| formula | system | theory | remark | result |
|---|---|---|---|---|
| t-ZrO2 (001) slab in vacuum (P42/nmc, 2 cation layers) | indexed on a 3.6 × 3.6 × 5.2 Å cell, bare | r2SCAN+rVV10 | not checked against measurements | spacing between cation layers 1 and 2 (counted from the surface, mean of both faces) 2.672 Å |
| vacuum-separated HfO2 (011) slab containing 4 cation layers and constructed from the monoclinic structure (space group P21/c) | bare | r2SCAN+rVV10 | not checked against measurements | spacing between cation layers 1 and 2 (counted from the surface, mean of both faces) 1.191 Å; spacing between cation layers 2 and 3 (counted from the surface, mean of both faces) 2.410 Å |